1. C24H16Cd2N18 (P-1): r2SCAN+rVV10 shear modulus 5.7 GPa, E 15.1 GPa, Poisson's ratio ν 0.31, density 2.06 g/cm³, bulk modulus −V(∂P/∂V) 12.1 GPa, universal anisotropy 3.0
2. MnRh2Ga4 (P4/mmm): r²SCAN shear modulus 41.8 GPa, E 114 GPa, Poisson's ratio ν 0.37, density 8.57 g/cm³, bulk modulus −V(∂P/∂V) 143 GPa, universal anisotropy 5.0